Simulation summary

luzonite Ga₀.₇₅Al₀.₂₅As (P-43m), Mgᵢ center, alloy with an ordered atomic arrangement / r²SCAN / Bader charge of the Mg atom in charge state +2: 1.65 e
zircon (ZrSiO₄), Mgᵢ center / r²SCAN / Bader charge of the Mg atom in charge state +2: 1.73 e / Bader charge of the Mg atom in charge state +1: 1.73 e / Bader charge of the Mg atom in charge state 0: 1.74 e